Calculated properties

Pb2SnHfO6 in R3m was studied in PBE, where its E − E(P4/mmm) equals -28.98 meV/atom.
cubic Sr₂SnTiO₆ in No. 225 was studied in WC (remark: doubtful: it includes the strain energy of another functional's geometry), where its E − E(P4/mmm) equals -11.66 meV/atom.
Within PBEsol, cubic KLaSn₂O₆ in No. 225 is found to have an E − E(P4/mmm) of 97.24 meV/atom.
monoclinic HfTiO₄ (hafnium titanate) in No. 14 was studied in PBE+U (remark: doubtful: it includes the strain energy of another functional's geometry), where its E − E(P4/mmm) equals -138.4 meV/atom.
tetragonal Sr₂ZrTiO₆ in No. 99 was studied in SevenNet-0 (machine-learned potential), where its E − E(P4/mmm) equals -5.49 meV/atom.
Within r²SCAN, tetragonal Ce₃ZrO₈ in No. 123 (initialized in the P4̄m2 phase) (remark: doubtful: it includes the strain energy of another functional's geometry) is found to have an E − E(P4/mmm) of -0.02 meV/atom.
Within SevenNet-l3i5 (machine-learned potential), tetragonal CdCoO₃ in No. 123 (initialized in the P4/mbm phase) is found to have an E − E(P4/mmm) of 0.00 meV/atom.
indium(III) antimonide-I was studied in r²SCAN, where its E − E(P4/mmm) equals -392.7 meV/atom.
Within WC, Pb2ZrTiO6 in I4mm (remark: doubtful: it includes the strain energy of another functional's geometry) is found to have an E − E(P4/mmm) of -40.20 meV/atom.
Within PBE+rVV10L, B2 NbRu (remark: doubtful: it includes the strain energy of another functional's geometry) is found to have an E − E(P4/mmm) of 24.16 meV/atom.
Within MACE-MPA-0 (machine-learned potential), tetragonal Sr₂HfSnO₆ in No. 87 is found to have an E − E(P4/mmm) of -43.42 meV/atom.
rhombohedral NaPb in No. 166 was studied in r²SCAN (remark: doubtful), where its E − E(P4/mmm) equals 74.99 meV/atom.